Be2Ge2As3P (C2) by HSE06, with r2SCAN's spin-orbit correction -> calculated band-gap energy (Eg) in the PV cell 1.25 eV
CdZn4Se4S (Imm2) by HSE06, with r2SCAN's spin-orbit correction -> calculated band-gap energy (Eg) in the PV cell 2.21 eV
silver zinc tin telluride Ag2ZnSnTe4 (I-4) by HSE06, with r2SCAN's spin-orbit correction -> calculated band-gap energy (Eg) in the PV cell 0.72 eV
lithium molybdenum sulfide LiMoS2 (P-1) by HSE06, with r2SCAN's spin-orbit correction -> calculated band-gap energy (Eg) in the PV cell 1.60 eV
ordered GeSe0.8S0.2 (R3m), light: sun, lifetime: 1, gap: HSE06, bands: semilocal by HSE06, with r2SCAN's spin-orbit correction -> calculated band-gap energy (Eg) in the PV cell 0.56 eV
SbAs3Te6 (Cm), light: sun, lifetime: 1, gap: HSE06, bands: semilocal by HSE06, with r2SCAN's spin-orbit correction -> calculated band-gap energy (Eg) in the PV cell 0.56 eV
BiIn2Se4I (Pnma) by HSE06, with r2SCAN's spin-orbit correction -> calculated band-gap energy (Eg) in the PV cell 1.77 eV
magnesium tungsten nitride Mg3WN4 (Pmn2_1) by HSE06, with r2SCAN's spin-orbit correction -> calculated band-gap energy (Eg) in the PV cell 4.77 eV